Calculated properties

TiRh in P4/mmm, +1% biaxial strain in the (001) plane by HSEsol => density of states within about 0.2 eV of the Fermi level 0.780 states/eV per atom, mean Fermi velocity 5.320 10⁵ m/s